Relaxed structures from a DFT study of these cases:
- tris(acetylacetonato)iridium adsorbed on a full inhibitor layer of (dimethylamino)trimethylsilane (bound by SiMe3(NMe2) → SiC5H14N* + ½ H2; 1.9 per nm²) on bare Ru(0001)
- the reaction Ir(acac)3 → C15H20IrO6* + H* (by C-H scission; Ir(acac)3 = tris(acetylacetonato)iridium) at a full inhibitor layer of (dimethylamino)trimethylsilane (bound by SiMe3(NMe2) → SiC5H14N* + ½ H2; 1.9 per nm²) on bare Ru(0001)
- the reaction Ir(acac)3 → Ir(acac)2* + acac* (Ir(acac)3 = tris(acetylacetonato)iridium) at a full inhibitor layer of (dimethylamino)trimethylsilane (bound by SiMe3(NMe2) → SiC5H14N* + ½ H2; 1.9 per nm²) on bare Ru(0001)
- the reaction [C5H14NSi]* + Ir(acac)3 → acac* + [C5H14NSi]Ir(acac)2* (Ir(acac)3 = tris(acetylacetonato)iridium) at a full inhibitor layer of (dimethylamino)trimethylsilane (bound by SiMe3(NMe2) → SiC5H14N* + ½ H2; 1.9 per nm²) on bare Ru(0001)
- tris(acetylacetonato)iridium adsorbed on a full inhibitor layer of (dimethylamino)trimethylsilane (bound by SiMe3(NMe2) → SiC5H14N* + ½ H2; 1.9 per nm²), less one molecule per cell, on bare Ru(0001)
- the reaction Ir(acac)3 → C15H20IrO6* + H* (by C-H scission; Ir(acac)3 = tris(acetylacetonato)iridium) at a full inhibitor layer of (dimethylamino)trimethylsilane (bound by SiMe3(NMe2) → SiC5H14N* + ½ H2; 1.9 per nm²), less one molecule per cell, on bare Ru(0001)

They can include metastable forms and reference structures, such as a clean host or a free molecule. Learned potentials proposed many of the starting structures, and made any amorphous part.

A slab (C25H49IrN2O6Ru100Si2), relaxed in r2SCAN+rVV10 with the first 50 atoms held:
185
Lattice="13.485 0 0 -6.7425 11.6784 0 0 0 30" pbc="T T F"
Ru 0 1.557 6
Ru 2.697 1.557 6
Ru 5.394 1.557 6
Ru 8.091 1.557 6
Ru 10.788 1.557 6
Ru -1.349 3.893 6
Ru 1.348 3.893 6
Ru 4.045 3.893 6
Ru 6.742 3.893 6
Ru 9.439 3.893 6
Ru -2.697 6.229 6
Ru 0 6.229 6
Ru 2.697 6.229 6
Ru 5.394 6.229 6
Ru 8.091 6.229 6
Ru -4.046 8.564 6
Ru -1.349 8.564 6
Ru 1.348 8.564 6
Ru 4.045 8.564 6
Ru 6.742 8.564 6
Ru -5.394 10.9 6
Ru -2.697 10.9 6
Ru 0 10.9 6
Ru 2.697 10.9 6
Ru 5.394 10.9 6
Ru 1.348 0.779 8.126
Ru 4.045 0.779 8.126
Ru 6.742 0.779 8.126
Ru 9.439 0.779 8.126
Ru 12.136 0.779 8.126
Ru 0 3.114 8.126
Ru 2.697 3.114 8.126
Ru 5.394 3.114 8.126
Ru 8.091 3.114 8.126
Ru 10.788 3.114 8.126
Ru -1.349 5.45 8.126
Ru 1.348 5.45 8.126
Ru 4.045 5.45 8.126
Ru 6.742 5.45 8.126
Ru 9.439 5.45 8.126
Ru -2.697 7.786 8.126
Ru 0 7.786 8.126
Ru 2.697 7.786 8.126
Ru 5.394 7.786 8.126
Ru 8.091 7.786 8.126
Ru -4.046 10.121 8.126
Ru -1.349 10.121 8.126
Ru 1.348 10.121 8.126
Ru 4.045 10.121 8.126
Ru 6.742 10.121 8.126
Ru 2.695 1.557 10.237
Ru 8.098 1.555 10.231
Ru 10.775 1.564 10.243
Ru -0.005 6.226 10.246
Ru 5.39 6.233 10.242
Ru -1.356 8.561 10.227
Ru 4.042 8.566 10.24
Ru 5.394 10.894 10.241
Ru 0.016 1.568 10.251
Ru 5.4 1.575 10.26
Ru -1.343 3.891 10.252
Ru 1.347 3.886 10.256
Ru 4.041 3.892 10.253
Ru 6.762 3.894 10.259
Ru 9.433 3.901 10.276
Ru -2.705 6.228 10.264
Ru 2.685 6.227 10.257
Ru 8.093 6.229 10.266
Ru -4.049 8.559 10.253
Ru 1.344 8.569 10.252
Ru 6.748 8.561 10.263
Ru -5.387 10.915 10.261
Ru -2.688 10.889 10.253
Ru 0.007 10.883 10.258
Ru 2.693 10.899 10.252
Ru 1.293 0.789 12.347
Ru 4.028 0.79 12.283
Ru 6.722 0.754 12.291
Ru 9.472 0.751 12.277
Ru 12.134 0.766 12.296
Ru 2.712 3.111 12.291
Ru 5.364 3.121 12.302
Ru 10.81 3.103 12.277
Ru -1.351 5.492 12.28
Ru 1.341 5.469 12.288
Ru 3.992 5.461 12.287
Ru 6.664 5.466 12.334
Ru -2.679 7.779 12.288
Ru -0.02 7.766 12.285
Ru 2.707 7.772 12.28
Ru 5.382 7.8 12.291
Ru 8.074 7.791 12.308
Ru -4.042 10.107 12.339
Ru 4.063 10.099 12.275
Ru 6.724 10.098 12.292
Ru -1.315 10.158 12.333
Ru -0.004 3.167 12.399
Ru 9.437 5.476 12.366
Ru 1.403 10.089 12.409
Ru 8.141 3.103 12.476
H 8.502 2.06 13.958
C 0.084 0.398 14.115
C -1.042 11.367 14.105
H 6.49 0.522 14.199
H 12.438 0.628 14.196
H -4.883 10.219 14.151
C 7.927 4.211 14.321
H -3.103 9.85 14.324
H 5.82 3.741 14.398
C 6.508 4.615 14.38
O 8.9 5.166 14.507
H 4.81 0.162 14.558
H 6.866 11.076 14.585
H 11.378 2.458 14.733
N -0.136 3.248 14.702
H -2.012 4.236 14.731
H 3.928 5.181 14.662
H 2.999 2.507 14.812
C 8.267 2.854 14.817
H -0.724 7.742 14.78
H 1.627 7.907 14.831
N 1.493 10.029 14.764
H 3.312 11.098 14.847
H 1.55 4.525 14.857
H -0.023 5.338 14.944
H 3.171 8.774 14.891
C -4.029 10.106 14.882
H 8.607 0.413 15.054
C -1.552 3.32 15.124
C 0.534 4.446 15.25
C 5.98 5.688 15.155
O -4.409 7.845 15.207
C 2.132 8.785 15.239
Si 0.643 1.725 15.3
H 4.174 6.815 15.34
Si -0.234 10.167 15.295
C 2.314 11.133 15.299
H 7.46 2.379 15.376
H 9.205 2.863 15.372
C 4.504 5.779 15.383
H -3.909 11.058 15.386
C -0.875 8.448 15.604
C 2.44 2.104 15.666
O 6.668 6.533 15.811
H -1.945 8.444 15.817
C -4.385 8.992 15.78
H 2.969 1.208 15.999
H -1.646 3.332 16.217
Ir 8.604 6.217 16.248
H 0.568 4.411 16.348
H 2.131 8.734 16.339
H 4.301 5.393 16.39
H 2.412 11.055 16.391
H 2.488 2.823 16.49
H -0.377 8.058 16.498
O -2.961 6.098 16.822
H 12.341 1.054 16.942
H 6.723 0.362 16.969
C -0.085 1.318 16.993
C -0.28 10.98 16.997
C -4.651 9.271 17.128
O 8.012 4.557 17.219
H 0.444 0.449 17.398
H -4.555 10.31 17.416
H -1.305 10.905 17.376
H -0.594 5.983 17.508
H 0.031 2.134 17.712
C -2.597 5.288 17.737
H 0.369 10.486 17.726
H 8.356 1.834 17.917
C 8.799 3.914 17.991
O 8.282 7.124 18.006
C 8.449 8.385 18.135
C 10.127 4.245 18.279
C -1.22 5.538 18.279
C 8.204 2.677 18.599
H 7.131 2.807 18.733
H -0.758 4.629 18.662
H 10.627 3.621 19.009
H -1.293 6.253 19.104
H 8.673 2.425 19.548
C 8.178 8.899 19.518
H -5.113 9.965 19.606
H 7.136 8.7 19.779
H -4.688 8.356 20.236

A slab (C25H49IrN2O6Ru100Si2), relaxed in r2SCAN+rVV10 with the first 50 atoms held:
185
Lattice="13.485 0 0 -6.7425 11.6784 0 0 0 30" pbc="T T F"
Ru 0 1.557 6
Ru 2.697 1.557 6
Ru 5.394 1.557 6
Ru 8.091 1.557 6
Ru 10.788 1.557 6
Ru -1.349 3.893 6
Ru 1.348 3.893 6
Ru 4.045 3.893 6
Ru 6.742 3.893 6
Ru 9.439 3.893 6
Ru -2.697 6.229 6
Ru 0 6.229 6
Ru 2.697 6.229 6
Ru 5.394 6.229 6
Ru 8.091 6.229 6
Ru -4.046 8.564 6
Ru -1.349 8.564 6
Ru 1.348 8.564 6
Ru 4.045 8.564 6
Ru 6.742 8.564 6
Ru -5.394 10.9 6
Ru -2.697 10.9 6
Ru 0 10.9 6
Ru 2.697 10.9 6
Ru 5.394 10.9 6
Ru 1.348 0.779 8.126
Ru 4.045 0.779 8.126
Ru 6.742 0.779 8.126
Ru 9.439 0.779 8.126
Ru 12.136 0.779 8.126
Ru 0 3.114 8.126
Ru 2.697 3.114 8.126
Ru 5.394 3.114 8.126
Ru 8.091 3.114 8.126
Ru 10.788 3.114 8.126
Ru -1.349 5.45 8.126
Ru 1.348 5.45 8.126
Ru 4.045 5.45 8.126
Ru 6.742 5.45 8.126
Ru 9.439 5.45 8.126
Ru -2.697 7.786 8.126
Ru 0 7.786 8.126
Ru 2.697 7.786 8.126
Ru 5.394 7.786 8.126
Ru 8.091 7.786 8.126
Ru -4.046 10.121 8.126
Ru -1.349 10.121 8.126
Ru 1.348 10.121 8.126
Ru 4.045 10.121 8.126
Ru 6.742 10.121 8.126
Ru 0.017 1.569 10.246
Ru 2.695 1.558 10.232
Ru 5.396 1.572 10.242
Ru 10.781 1.563 10.24
Ru 4.043 3.898 10.248
Ru 6.746 3.898 10.247
Ru -0.004 6.224 10.248
Ru 5.395 6.23 10.247
Ru -1.355 8.556 10.225
Ru 4.045 8.565 10.24
Ru -2.691 10.883 10.243
Ru 2.694 10.892 10.25
Ru 5.393 10.893 10.238
Ru 8.094 1.56 10.258
Ru -1.34 3.896 10.256
Ru 1.344 3.886 10.258
Ru 9.435 3.905 10.275
Ru -2.705 6.228 10.267
Ru 2.689 6.226 10.257
Ru 8.095 6.226 10.268
Ru -4.05 8.563 10.254
Ru 1.343 8.57 10.257
Ru 6.745 8.56 10.263
Ru -5.385 10.916 10.255
Ru 0.005 10.879 10.254
Ru 6.671 0.733 12.314
Ru 9.531 0.728 12.29
Ru 1.314 0.766 12.343
Ru 4.015 0.78 12.274
Ru 12.138 0.755 12.289
Ru 2.723 3.117 12.292
Ru 5.341 3.103 12.277
Ru 10.808 3.111 12.283
Ru 4.006 5.447 12.287
Ru -1.344 5.488 12.281
Ru 1.358 5.465 12.292
Ru -2.698 7.805 12.296
Ru -0.015 7.765 12.291
Ru 2.707 7.766 12.282
Ru 5.381 7.802 12.291
Ru 8.088 7.818 12.302
Ru -4.045 10.095 12.301
Ru -1.351 10.144 12.337
Ru 4.067 10.094 12.28
Ru 6.76 10.101 12.31
Ru 8.118 3.114 12.413
Ru -0.012 3.162 12.394
Ru 6.686 5.46 12.361
Ru 9.454 5.493 12.383
Ru 1.41 10.093 12.402
H 8.094 1.455 13.139
C 0.104 0.342 14.081
C -1.07 11.299 14.129
H 6.434 0.472 14.223
H 12.459 0.557 14.182
H 5.872 4.206 14.525
C 7.994 4.522 14.484
C 6.62 5.007 14.534
H 6.909 11.011 14.535
H 4.773 0.065 14.58
C 8.242 3.134 14.583
O 9.033 5.379 14.603
H -0.248 7.639 14.624
H 11.38 2.284 14.692
N -0.183 3.189 14.678
H -2.11 4.069 14.709
H 2.858 2.881 14.766
H 1.957 8.057 14.818
H -3.268 10.077 14.778
N 1.513 10.139 14.759
H 3.149 11.476 14.808
H 9.227 2.859 14.947
H 1.412 4.582 14.861
H 7.425 2.543 14.988
H -0.214 5.268 15.02
H 4.116 5.694 14.962
H 3.346 9.145 14.972
H 8.322 0.56 15.098
C -1.602 3.172 15.091
H 4.559 7.398 15.067
Si 0.683 1.699 15.235
C 0.414 4.408 15.268
H -1.782 8.126 15.316
C 2.301 8.996 15.26
Si -0.222 10.074 15.263
C 2.172 11.348 15.294
H 3.123 1.291 15.433
C 6.2 6.086 15.361
C -0.704 8.279 15.394
H -4.78 10.747 15.368
C 2.475 2.164 15.502
C 4.749 6.41 15.495
O -4.092 7.998 15.721
C -3.832 10.306 15.687
O 6.967 6.774 16.101
H -1.704 3.17 16.183
H -3.306 11.037 16.299
H 0.474 4.323 16.362
H -0.384 7.892 16.37
H 2.248 8.925 16.358
C -4.106 9.052 16.438
H 2.325 11.256 16.378
H 2.594 2.603 16.5
Ir 8.868 6.248 16.499
H 4.489 6.443 16.557
H 12.484 0.935 16.945
C 0.043 1.257 16.955
C -0.343 10.724 17.032
H 6.475 0.134 17.094
O -2.711 5.956 17.055
O 8.201 4.503 17.247
H 0.637 0.422 17.343
H 8.247 1.781 17.496
H -1.31 10.431 17.452
H 0.142 2.082 17.667
H 0.424 10.29 17.681
C -4.362 9.141 17.814
C 8.948 3.732 17.935
C -2.399 5.045 17.892
H -0.402 5.803 17.858
H -4.289 10.133 18.242
C 10.281 3.97 18.288
C 8.288 2.454 18.358
O 8.592 6.889 18.368
C -1.038 5.204 18.507
H 7.26 2.651 18.664
H -0.567 4.245 18.718
C 8.759 8.117 18.683
H 10.742 3.245 18.947
H 8.829 1.954 19.159
H -1.148 5.737 19.457
C 8.499 8.414 20.131
H 7.448 8.217 20.353
H -4.756 9.446 20.383
H -4.395 7.744 20.757

A slab (C25H49IrN2O6Ru100Si2), relaxed in r2SCAN+rVV10 with the first 50 atoms held:
185
Lattice="13.485 0 0 -6.7425 11.6784 0 0 0 30" pbc="T T F"
Ru 0 1.557 6
Ru 2.697 1.557 6
Ru 5.394 1.557 6
Ru 8.091 1.557 6
Ru 10.788 1.557 6
Ru -1.349 3.893 6
Ru 1.348 3.893 6
Ru 4.045 3.893 6
Ru 6.742 3.893 6
Ru 9.439 3.893 6
Ru -2.697 6.229 6
Ru 0 6.229 6
Ru 2.697 6.229 6
Ru 5.394 6.229 6
Ru 8.091 6.229 6
Ru -4.046 8.564 6
Ru -1.349 8.564 6
Ru 1.348 8.564 6
Ru 4.045 8.564 6
Ru 6.742 8.564 6
Ru -5.394 10.9 6
Ru -2.697 10.9 6
Ru 0 10.9 6
Ru 2.697 10.9 6
Ru 5.394 10.9 6
Ru 1.348 0.779 8.126
Ru 4.045 0.779 8.126
Ru 6.742 0.779 8.126
Ru 9.439 0.779 8.126
Ru 12.136 0.779 8.126
Ru 0 3.114 8.126
Ru 2.697 3.114 8.126
Ru 5.394 3.114 8.126
Ru 8.091 3.114 8.126
Ru 10.788 3.114 8.126
Ru -1.349 5.45 8.126
Ru 1.348 5.45 8.126
Ru 4.045 5.45 8.126
Ru 6.742 5.45 8.126
Ru 9.439 5.45 8.126
Ru -2.697 7.786 8.126
Ru 0 7.786 8.126
Ru 2.697 7.786 8.126
Ru 5.394 7.786 8.126
Ru 8.091 7.786 8.126
Ru -4.046 10.121 8.126
Ru -1.349 10.121 8.126
Ru 1.348 10.121 8.126
Ru 4.045 10.121 8.126
Ru 6.742 10.121 8.126
Ru 0.017 1.569 10.246
Ru 2.695 1.558 10.232
Ru 5.396 1.572 10.243
Ru 10.781 1.563 10.239
Ru 4.043 3.898 10.249
Ru 6.747 3.898 10.246
Ru -0.004 6.223 10.248
Ru 5.395 6.231 10.247
Ru -1.355 8.556 10.225
Ru 4.046 8.565 10.24
Ru -2.691 10.883 10.244
Ru 5.393 10.893 10.238
Ru 8.094 1.559 10.256
Ru -1.34 3.895 10.256
Ru 1.345 3.885 10.258
Ru 9.435 3.905 10.274
Ru -2.705 6.228 10.267
Ru 2.688 6.226 10.257
Ru 8.094 6.226 10.266
Ru -4.05 8.563 10.255
Ru 1.343 8.569 10.257
Ru 6.745 8.559 10.263
Ru -5.385 10.916 10.256
Ru 0.005 10.879 10.253
Ru 2.694 10.892 10.25
Ru 6.671 0.732 12.313
Ru 9.531 0.727 12.29
Ru 1.314 0.766 12.344
Ru 4.015 0.779 12.274
Ru 12.138 0.757 12.29
Ru 2.722 3.116 12.292
Ru 5.345 3.103 12.278
Ru 10.809 3.111 12.282
Ru -1.344 5.488 12.281
Ru 1.356 5.465 12.292
Ru 4.005 5.451 12.287
Ru -2.696 7.804 12.296
Ru -0.016 7.765 12.29
Ru 2.708 7.766 12.282
Ru 5.382 7.801 12.292
Ru 8.086 7.816 12.302
Ru -4.045 10.096 12.302
Ru -1.35 10.143 12.337
Ru 4.067 10.093 12.28
Ru 6.759 10.102 12.31
Ru 8.124 3.113 12.418
Ru -0.011 3.163 12.397
Ru 6.682 5.458 12.359
Ru 9.45 5.493 12.381
Ru 1.409 10.09 12.403
H 8.093 1.452 13.138
C 0.1 0.346 14.082
C -1.068 11.302 14.127
H 6.44 0.473 14.221
H 12.457 0.572 14.184
H 5.873 4.123 14.515
C 7.987 4.488 14.469
C 6.601 4.944 14.518
H 6.896 11.017 14.54
H 4.778 0.073 14.579
C 8.263 3.108 14.588
O 9.008 5.369 14.587
H -0.284 7.64 14.649
H 11.392 2.299 14.722
N -0.167 3.195 14.686
H -2.09 4.083 14.726
H 2.866 2.884 14.761
H 1.915 8.033 14.818
H -3.215 10.047 14.777
N 1.511 10.121 14.759
H 3.176 11.421 14.82
H 9.254 2.854 14.949
H 1.435 4.583 14.852
H 4.082 5.605 14.879
H 7.459 2.503 14.996
H -0.187 5.273 15.031
H 3.327 9.092 14.958
H 8.363 0.542 15.083
C -1.583 3.187 15.111
Si 0.694 1.699 15.235
H -4.763 10.721 15.245
C 0.441 4.41 15.271
C 6.154 6.017 15.337
H 4.453 7.294 15.261
H -1.807 8.149 15.344
C 2.281 8.965 15.256
Si -0.224 10.079 15.266
C 2.191 11.319 15.294
H 3.137 1.286 15.406
C -0.728 8.292 15.416
C 2.49 2.157 15.493
C 4.689 6.26 15.513
C -3.84 10.292 15.642
O -4.147 7.991 15.681
O 6.902 6.747 16.055
H -1.674 3.193 16.205
H -3.359 11.037 16.274
H 0.515 4.323 16.364
H -0.41 7.912 16.395
H 2.235 8.897 16.355
C -4.157 9.05 16.394
H 2.328 11.231 16.381
H 2.617 2.585 16.495
Ir 8.808 6.251 16.473
H 4.44 6.1 16.567
H 12.502 0.946 16.957
C 0.065 1.256 16.958
C -0.34 10.75 17.027
H 6.515 0.157 17.079
O -2.772 6 17.057
O 8.153 4.503 17.23
H 0.652 0.411 17.333
H -1.323 10.496 17.436
H 8.283 1.767 17.511
H 0.182 2.076 17.674
H 0.403 10.295 17.691
H -0.442 5.799 17.81
C -4.444 9.152 17.763
C 8.907 3.749 17.928
C -2.453 5.088 17.891
H -4.368 10.146 18.184
C 10.235 4.009 18.289
O 8.491 6.907 18.329
C 8.265 2.463 18.356
C -1.088 5.251 18.493
H 7.22 2.637 18.612
C 8.656 8.137 18.635
H -0.637 4.293 18.752
H 10.701 3.291 18.952
H 8.785 1.999 19.191
H -1.179 5.837 19.412
C 8.387 8.445 20.079
H 7.368 8.142 20.329
H -4.969 9.501 20.302
H -4.426 7.857 20.707
